Computed values

| crystal | symmetry | method | G_Hill [GPa] | E_VRH [GPa] | single-crystal elastic constant C11 [GPa] | single-crystal elastic constant C12 [GPa] | single-crystal elastic constant C13 [GPa] | single-crystal elastic constant C33 [GPa] |
|---|---|---|---|---|---|---|---|---|
| RuNiAl2 | P4/mmm, no. 123 | MACE-MPA-0 (machine-learned potential) | 102.1 | 256.7 | 311.9 | 128.5 | 101.2 | 299.1 |